[r²SCAN molecular dynamics] (2×1)-reconstructed Si(100) surface with one H per dimer atom, to which 1.7 HCl per nm² are then added, recoil ejection of SiH2 from the surface, 6.457 eV center-of-mass recoil of SiH₂ along the outward normal, with its Si atom 1.82 Å below the highest atom and 2 Si-Si bonds to the substrate, cell area 1.18 nm², T = 0 K, one trajectory: largest displacement in the slab (as the SiH2 comes clear) = 0.75 Å
[r²SCAN molecular dynamics] Si₀.₅Ge₀.₅(100)-(2×1):Cl surface with one Cl bonded to each dimer atom, recoil ejection of GeCl from the surface, kick 25° from the outward normal at a random open azimuth to the group GeCl as a whole, which has 2 Ge-Ge and 1 Ge-Si bonds to the surface and whose Ge lies 2.05 Å below the highest atom, 1.22 nm² cell at 0 K, one trajectory after a recoil of 7.157 eV: largest displacement in the slab (as the GeCl comes clear) = 1.13 Å
[r²SCAN molecular dynamics] α-cristobalite SiO2(101) with 4.9 F per nm², recoil ejection of SiF from the surface, kick along the outward normal to the group SiF as a whole, which has 3 Si-O bonds to the surface and whose Si lies 1.45 Å below the highest atom, 1.63 nm² cell at 0 K, one trajectory after a recoil of 24.24 eV: largest displacement in the slab (as the SiF comes clear) = 0.54 Å
[r²SCAN molecular dynamics] aminated monoclinic HfO2(001), with 3.8 bridging NH2 and 3.8 bridging OH per nm², recoil ejection of NH2 from the surface, single trajectory, recoil energy 5.858 eV, whole NH₂ group kicked along the outward surface normal, 2 N–Hf bonds to the surface, group's N atom 0.82 Å below the topmost atom, 1.06 nm² cell, 0 K: largest displacement in the slab (as the NH2 comes clear) = 0.31 Å